Calculated properties

## quartz (SiO<sub>2</sub>) (space group P3<sub>2</sub>21), Zr incorporated on the Si sublattice, charge -1, spin 1/2, about C2 symmetry, nucleus: O with 2 Si at 1.61 to 1.63 Å, 3.42 Å from the atom with the most spin, mean of 2 alike
hybrid DFT (HSE06) results
remark: a lower, rearranged state exists
¹⁷O Fermi contact term: -5.56 MHz
A<sub>dip</sub>(¹⁷O) (A∥ = A<sub>iso</sub> + 2A_dip): -0.47 MHz
C<sub>Q</sub>(¹⁷O): -5.32 MHz
quadrupolar asymmetry parameter η<sub>Q</sub>: 0.26
local spin population from Voronoi analysis: 0.006 electrons
integrated s spin density inside the atomic PAW sphere: 0.001 electrons